Calculated properties

| Formula | Symmetry | Method | Remark | Formation enthalpy [eV per atom] |
|---|---|---|---|---|
| Ba3 O7 Sn2 | Cmmm | MACE-MPA-0 (machine-learned potential) | - | -2.34 |
| La1 Mo1 N3 | Ama2 | BLYP | doubtful: it includes the strain energy of another functional's geometry | -1.15 |
| Cu2 Rh1 | P6̄2m | HSE | doubtful | 0.12 |
| N2 O1 Ti6 | P3̄1m | GGA-PBEsol | - | -1.59 |
| As1 P1 Pd1 Rb2 | P2₁/m | GGA-PBEsol | - | -0.50 |
| Pt2 Sc1 Si2 | I4/mmm | SevenNet-l3i5 (machine-learned potential) | - | -0.90 |
| Cu1 Ge2 La2 Pt1 | P6̄m2 | GGA-PBEsol | - | -0.86 |
| Co1 Ir1 Pt1 Ti1 | Pmmm | HSE | - | -0.60 |
| C1 Hf2 N2 Ta2 | Imm2 | BEEF-vdW | - | -1.00 |
| Cu1 Ga1 Hg2 S1 Te3 | P1 | DFT-LDA | - | -0.26 |
| Ca3 Nb2 O8 | C2/m | MACE-MPA-0 (machine-learned potential) | - | -3.05 |
| Ba3P6N8O6 | P-3 | SCAN | doubtful: it includes the strain energy of another functional's geometry | -1.89 |
| Au1 Cu1 Ge2 La1 | I4̄m2 | WC | - | -0.62 |
| Al2 Mg1 Se4 | P4̄2m | r²SCAN-L | - | -1.09 |
| Ba1 O4 Sr3 | Cmmm | PBEsol+D3(BJ) | - | -3.12 |
| S6 Sn1 Ta1 Zr1 | P3m1 | HSE06+D3(BJ) | - | -1.20 |
| N1 Zr3 | R3̄c | HSE | doubtful: it includes the strain energy of another functional's geometry | -1.00 |
| Ag1 Al1 Mg1 Te3 | Cm | vdW-DF | - | -0.57 |
| Pb5 Se8 Sn3 | R3̄m | GGA-PBEsol | - | -0.50 |
| In5As2PSO2 | Pmm2 | GGA-PBEsol | - | -0.49 |
| Na2Ca2AsP | P-4m2 | PET-OMat-S (machine-learned potential) | - | -0.84 |
| Br1 I2 Mg3 P1 | Pm | r²SCAN | - | -1.19 |
| Br6 Rb1 Sc1 Zn1 | P312 | HSE | - | -1.67 |
| Li1 Rh2 Ti1 | P4/mmm | DFT-LDA | - | -0.64 |
| Ta3Ru4Cu | Pmmm | HSE | - | -0.50 |
| N6 Nb1 Ta3 Ti2 | R3 | r²SCAN+SOC | - | -1.25 |
| Ag1 Al1 Ga2 La1 | I4̄m2 | PET-OMat-S (machine-learned potential) | - | -0.51 |
| CdHgZnSe3 | Cm | r²SCAN | - | -0.61 |
| Ga2 Pt3 Zn1 | P4/mmm | r²SCAN | - | -0.55 |
| Ag2 Na1 Rb1 Se2 Te4 | C2 | HSE | - | -0.37 |
| In1 O1 Y3 | Pm3̄m | HSE | doubtful: it includes the strain energy of another functional's geometry | -1.50 |
| Cs2Y2MgZnSe6 | Amm2 | GGA-PBEsol | - | -1.50 |